Calculated properties

Nb$_{2}$AlC MAX phase in #194, rhenium-on-aluminum substitution, 1 in 8
functional: PBEsol
remark: doubtful
substitution energy: 2.12 eV

rocksalt SnAs, (110) face, 8.1 Å film
functional: LDA
remark: doubtful
density of states within about 0.2 eV of the Fermi level: 0.587 states/eV per atom

Al4 As4 Ga1 In1 Sb2 in #8
functional: PET-OMAD-S (machine-learned potential)
bulk modulus: 58 GPa

ordered PbS$_{0.75}$Se$_{0.25}$ in #42, neutral vacancy on the selenium sublattice, 32-atom cell, from the pure elements
functional: r2SCAN
formation energy: 2.42 eV

gamma-K$_{2}$CO$_{3}$, neutral vacancy on the potassium sublattice (12-fold site), 24-atom cell
functional: HLE17
net spin moment of the cell: 1 μB
largest spin moment on one atom: 0.119 μB

FeIr3 in Pm-3m, Cd substituting for Fe, 1 in 8
functional: r2SCAN
remark: doubtful
net spin moment of the cell: 25.33 μB

Se5 Sn4 in #87
functional: MACE-MPA-0 (machine-learned potential)
formation energy: -0.39 eV/atom

Fe1 Rh1 Ti4 in #123, (101) face, 11.4 Å film
functional: PBEsol
surface energy: 2.45 J/m2